Simulation summary

Compound & Method & Energy difference ΔE with respect to the starting configuration [eV] \\
\hline
Si: silicon with 1 C and 1 Si added, in charge state +2, structure a48461 & r2SCAN meta-GGA & -0.82 \\
HfO2: polar orthorhombic HfO2 with 1 C and 1 La added, and 1 Hf and 2 O removed, in charge state +1, structure 189c47 & PBEsol & -0.23 \\